Calculated properties

PBE predicts that LaOsIrSi2 [I-4m2, #119] has a compression modulus of 145 GPa.